Computed values

## orthorhombic ordered Hf₀.₂₅Zr₀.₂₅Ti₀.₅O₂ in No. 47
rSCAN results
remark: doubtful: it includes the strain energy of another functional's geometry
enthalpy of mixing ΔH_mix from the Pmmm end members HfTiO₄ and ZrTiO₄: 0.456 meV atom⁻¹